subsurface N_i in Ir(100) (1.7 N atoms/nm², most stable site 2.15 to 4.3 Å deep) was studied in RPBE on rescaled rev-vdW-DF2 geometries (remark: the same calculation in rev-vdW-DF2 missed its lab check on pure metals; the real surface reconstructs, unlike this one), where its N absorption energy E_abs referenced to gas-phase NH₃ − 3/2 H₂ (negative values are exothermic) equals 4.00 eV and its energy relative to adsorbed N equals 2.91 eV.
Within LDA, tetragonal (P42/nmc) Hf0.5Zr0.5O2 with La on 6.25% of the cation sites, Ce on 3.12% of the cation sites and compensating vacancies on 1.56% of the O sites (stress-free, one quasi-random Zr15Hf14La2CeO63 cell) (remark: not checked against measurements) is found to have a mean high-frequency relative permittivity of 5.46.
Within optB88-vdW//rev-vdW-DF2, the (101) surface of TiSi (Pnma) (outer planes as cut: TiSi/Ti/Ti/TiSi at depths of 0.0/1.0/1.4/2.4 Å, axes: 6.5 × 3.6 × 5.0 Å) (remark: not checked against measurements) is found to have a surface energy γ (at mid-range chemical potentials) of 2.87 J m⁻².
Within DD-r2SCAN, the complex formed by a C substitutional on Si and the Si vacancy (CSi–VSi) in zinc-blende SiGe (F4̄3m) (an ordered alloy, net spin 0 μB at charge 0 and 1 μB at charge -1) (remark: the same atoms are lower as another defect; the spin is unsure) is found to have a total mass-weighted distortion ΔQ (0/-1) of 4.37 amu^½ Å and a largest atom displacement on changing charge state, 0/-1 of 0.20 Å.
CF4 adsorbed on W(110) was studied in rev-vdW-DF2, where its ΔZPE of adsorption equals 0.02 eV, its net Bader charge of the adsorbate equals -0.05 e, its ΔΦ (after minus before adsorption) at one adsorbate per 1.14 nm² equals -0.07 eV and its highest-frequency harmonic mode of the adsorbate equals 1188 cm-1.
An interstitial O atom (Oᵢ) in 4H-carborundum (P6₃mc) (4H polytype, charge +1, spin 1/2, about Cs symmetry, nucleus: C with 4 Si at 1.86 to 1.93 Å, 3.07 Å from the atom with the most spin, mean of 2 alike) was studied in r2SCAN on HSE06 geometries, where its N↑ − N↓ in the atom's Voronoi cell equals 0.016 electrons.
Within r2SCAN molecular dynamics, one impact of a neutral 50 eV Ar atom on clean Si(100)-p(2×2) with buckled dimers (incident along the normal, aimed at a point 0.1 Å from the highest Si atom, on a line that passes 0.10 Å from Si at the top and 1.82 Å from Si 1.4 Å below the top, slab at 0 K, depths below the host's highest atom, negative above it) (remark: one trajectory, not a mean) is found to have a depth coordinate of the projectile at time 33.1 fs of -0.56 Å, a depth coordinate of the projectile at time 65.4 fs of -0.04 Å, a depth coordinate of the projectile at time 148.3 fs of 0.52 Å, a depth coordinate of the projectile at time 226.3 fs of 0.09 Å, a depth coordinate of the projectile at time 283.3 fs of -0.99 Å and a depth coordinate of the projectile at time 337.3 fs of -2.17 Å.
A C atom (bonded to 2 H, C and Al; one of 3 alike) of intact adsorbed AlEt3 on α-cristobalite SiO₂(101) with 4.9 Q³ silanols/nm² (coverage 0.61 per nm²) was studied in PBEsol ΔSCF on r2SCAN+rVV10 geometries (remark: not checked against measurements), where its C 1s core-level shift vs. C bonded to 2 H, C and Al in gas-phase Al(C2H5)3 equals -0.91 eV.
CHCHCC* dissociation into C₂H₂* and C2* on the Al/Ir-terminated IrAl(110) surface was studied in RPBE//rev-vdW-DF2 (remark: not checked against measurements), where its energy change of the surface reaction, each species adsorbed on its own equals -0.06 eV.
The reaction Sn* + F* + HCl(g) → SnCl* + HF(g) at a top Sn atom (originally bonded to 5 O and 1 F) on fluorinated rutile SnO₂ (110) facet with 9.3 × 10¹⁴ F atoms/cm² (1.29 nm² cell) was studied in ωB97M-V//r2SCAN+rVV10 (remark: not checked against measurements; sensitive to the slab's thickness), where its reaction energy ΔE for taking up the ligand equals -0.30 eV.
An inhibitor layer of 1,2-ethanedithiol (bound by ethanedithiol + OH* → C2H5S2* + H2O) on amorphous Al2O3 with 7.2 OH per nm² (1.11 nm² cell) was studied in r2SCAN+rVV10 (remark: this method missed its lab check on layers' densities and losses; one patch of a glass that a learned potential made; the slab has a lower form), where its ΔE_rxn per added molecule, 0 → 0.9 nm⁻² equals -0.20 eV and its ΔE_rxn per added molecule, 0.9 → 1.8 nm⁻² equals -0.36 eV.
Within r2SCAN+rVV10//rev-vdW-DF2, Al(CH₃)Cl₂(ads) → Al(CH₃)Cl(ads) + Cl(ads) on the Co(0001) surface (remark: the same calculation in rev-vdW-DF2 missed its lab check; an earlier saddle may be higher; a reactant or product has no intact minimum; further bonds break past the saddle) is found to have a transition-state level on the energy profile, with the gas-phase reactant as zero of -2.05 eV.
Within PBEsol on r2SCAN+rVV10 geometries, a slab of hexagonal wurtzite Ga₀.₆₇Sc₀.₃₃N(0001) in contact on both sides with the Mo-terminated surface of short-circuited MoN(0001) electrodes (8 cation planes thick, ordered alloy with zigzag chains of the rarer cation, NiAs-type MoN strained to fit the film, single domain) (remark: the same calculation in HSE06 missed its lab check; an interface reacted) is found to have an electron injection barrier at the electrode from which the polarization points away of 0.89 eV, an electron Schottky barrier height with polarization pointing toward the interface of 0.89 eV, a Φp (P pointing away from the interface) of 2.12 eV and a Φp (P pointing toward the interface) of 2.12 eV.
A Si substitutional on Al (SiAl) in scandium trialuminide (Pm3̄m) was studied in r2SCAN, where its ΔV_rel, 216-site supercell equals -3.7 Å3, its minimum interatomic distance between the defect atom and Sc equals 2.83 Å and its Bader charge on the Si point-defect atom equals -1.60 e.
Within harmonic transition-state theory on RPBE//rev-vdW-DF2, the reaction Rh(EtCp)(CO)2* + O* → Rh(EtCp)(CO)* + CO2* on Rh(111) is found to have a log10 of the forward rate coefficient in s⁻¹ per surface site at 200 °C, for unit coverages of the reactants of -2.2, a log10 of the forward rate coefficient in s⁻¹ per surface site at 300 °C, for unit coverages of the reactants of 0.4, a log10 of the forward rate coefficient in s⁻¹ per surface site at 400 °C, for unit coverages of the reactants of 2.2 and a log10 of the backward rate constant in site⁻¹ s⁻¹ at 300 °C and unit coverages of -3.3.
The Cu vacancy (VCu) in Cu₂Al₃ (P3̄m1) was studied in PBEsol (remark: the same calculation in r2SCAN missed its lab check on diffusion in compounds), where its effective E_f of the defect in stoichiometric material at 300 °C equals 0.22 eV.
vacancy-compensated Mg-doped zinc-blende Al₀.₇₅Sc₀.₂₅N (6.25% of cation sites substituted, 2.08% of N sites vacant) (stress-free, one quasi-random Al33Sc12Mg3N47 cell) was studied in r2SCAN+rVV10, where its average volume per cation equals 22.92 Å3.
Within r2SCAN with HSE06 band edges, a La substitutional on In (LaIn) in IGZO (R3m) (with the pure elements as reservoirs) (remark: not checked against measurements) is found to have a formation energy (EF = Eg/2) of -3.60 eV and a stable charge state q at midgap EF of 0.00 e.
Within LAK on r2SCAN geometries, an O atom (bonded to 3 In and 1 Zn at 2.00 to 2.40 Å) in amorphous In-Ga-Zn oxide (In:Ga:Zn = 2:1:1) (defect-free, quenched sample 1) (remark: such values missed their lab check; a learned potential made the glass) is found to have a ¹⁷O C_Q of 3.62 MHz.
interstitial H near the interface of Al2O3 on 4H-SiC(0001) (4.9 Å into the amorphous Al2O3 from interface 1, the Si face, (0001), of 4H-SiC against Al2O3, bonded to 1 O at charge +1, bonded to 2 Al at charge -1, Fermi level at the VBM of 4H-SiC, against H2 molecules) was studied in HISS (remark: one site in one model; not checked against measurements), where its defect formation energy in charge state +1 equals -1.34 eV and its defect formation energy in charge state 0 equals 2.69 eV.
4H-SiC (P63mc) with Sb on 6.25% of the Si sites (3.0×10²¹ cm⁻³) (periodic array of neutral dopants, site beside 4 C (quasi-cubic), at the undoped r2SCAN lattice, site symmetry 3m, no spin-orbit coupling) was studied in TASK on r2SCAN geometries (remark: not checked against measurements; another form is close in energy, and other methods may prefer it), where its rms electron–defect scattering matrix element of the dopant multiplied by supercell volume Ω, for q = 1.18 Å⁻¹ at 0.00 eV from the conduction band edge equals 15 eV Å³.
A Si atom (in Cl4Si2; bonded to 2 Cl and Si, and to O of the surface; one of 2 alike) of reacted Si2Cl6 (split into Cl4Si2 (on Hf and O) and 2 × Cl (on Hf)) on pristine monoclinic HfO₂(1̄11) (coverage 0.76 per nm²) was studied in PBEsol ΔSCF on r2SCAN+rVV10 geometries (remark: not checked against measurements; other products may be lower), where its Si 2p3/2 BE shift (reference: Si attached to Si and 3 Cl in Si₂Cl₆ vapor) equals -1.18 eV.
Within r2SCAN, carbon (Fd3̄m) (under a constant hydrostatic pressure of 4 GPa, in tension along [100], other stresses relaxed, stress and strain counted from the hydrostatic state) is found to have an interatomic distance for the most elongated C–C neighbor pair under 27.5% tensile strain of 1.697 Å and an interatomic distance for the most elongated C–C neighbor pair under 30% tensile strain of 1.715 Å.
Within B2GP-PLYP-D3(BJ)//ωB97X-D3(BJ), the gas-phase dissociation NbF4(NHMe) → NbF4 + NHMe (remark: not checked against measurements) is found to have a 0 K bond dissociation energy of 3.42 eV.